Simulation summary

Zr6ON2 (space group Pnnm); r²SCAN+rVV10; magnetic moment 0.00 μB/atom
Ba4In6O13 (space group Iba2); HSE06; magnetic moment 0.00 μB/atom
TbTiSi (space group P4/nmm); r2SCAN (remark: 4f moments left out); magnetic moment 0.07 μB/atom
CsSbF6 (space group R-3); r2SCAN; magnetic moment 0.00 μB/atom
Ca2La2MgTi3O12 (space group P1); r2SCAN; magnetic moment 0.00 μB/atom
GaVO4 (space group Cmcm); r²SCAN+U+rVV10; magnetic moment 0.00 μB/atom
Hf6Zr3N (space group P6_3/mcm); r2SCAN; magnetic moment 0.00 μB/atom
ZrCo4Al (space group F-43m); r2SCAN; magnetic moment 0.90 μB/atom
Y5W2O12 (space group C2/m); r²SCAN+U+rVV10 (remark: the magnetic order is undecided); magnetic moment 0.05 μB/atom
Sr8MnHf7N16 (space group C2/m); r²SCANh; magnetic moment 0.00 μB/atom
pyrochlore Mn2Sc2O7; r2SCAN; magnetic moment 0.55 μB/atom
SiC3P4O12N8H20 (space group P1); HSE06+D3; magnetic moment 0.00 μB/atom
Ca3GaAs3 (space group Pnma); r2SCAN; magnetic moment 0.00 μB/atom
TaV2 (space group P63/mmc); r2SCAN; magnetic moment 0.00 μB/atom
MgTaRu2 (space group Fm-3m); r2SCAN; magnetic moment 0.00 μB/atom
Ti3W2MoB4 (space group Amm2); r2SCAN; magnetic moment 0.00 μB/atom
InTaO4 (space group Cmcm); r2SCAN; magnetic moment 0.00 μB/atom
Ag3BiSe4 (space group C2/m); r²SCANh; magnetic moment 0.00 μB/atom
CsYHgSe3 (space group Cmcm); r²SCAN+rVV10; magnetic moment 0.00 μB/atom
Ta5Ga2C3 (space group R-3m); PBEsol; magnetic moment 0.00 μB/atom
Cs3TbF6 (space group Fm-3m); r²SCAN+rVV10 (remark: 4f moments left out); magnetic moment 0.00 μB/atom
La3TlN (space group Pm-3m); r²SCAN+rVV10; magnetic moment 0.00 μB/atom
RaCa3Ti4O12 (space group I4mm); r²SCAN+rVV10; magnetic moment 0.00 μB/atom
Ti2CuSb3 (space group P-4m2); r²SCAN+rVV10 (remark: the magnetic order is undecided); magnetic moment 0.08 μB/atom
Bi24OsAs7S48 (space group P1); r²SCAN+rVV10 (remark: the magnetic order is undecided); magnetic moment 0.01 μB/atom
Cd24Be7GaSe32 (space group P-43m); r²SCAN+rVV10 (remark: the magnetic order is undecided); magnetic moment 0.01 μB/atom
Ta5N6 (space group P6_3/mcm); r2SCAN; magnetic moment 0.00 μB/atom
ZnTaO4 (space group P-1); r²SCAN+rVV10; magnetic moment 0.00 μB/atom
Sr2Sb2O7 (space group Imma); r2SCAN; magnetic moment 0.00 μB/atom
CaY4O6 (space group Cmcm); r2SCAN; magnetic moment 0.00 μB/atom
NaCl-type BaSe; r²SCAN+rVV10; magnetic moment 0.00 μB/atom
Ba2Pb(AsO4)2 (space group R-3m); PBEsol; magnetic moment 0.00 μB/atom